Calculations on grain-boundary diffusion of Mo in the Σ9 (114)[1-10] symmetric tilt boundary of bcc W with DFT (PBEsol) (remark: the same calculation in r2SCAN missed its lab check) yield an Em of the substitutional Mo–W vacancy pair along [1-10] of 1.89 eV, an Em of the substitutional Mo–W vacancy pair along [22-1] of 1.89 eV, a Mo interstitial/interstitialcy migration energy, [1-10] direction of 0.91 eV and a Mo interstitial/interstitialcy migration energy, [22-1] direction of 1.52 eV.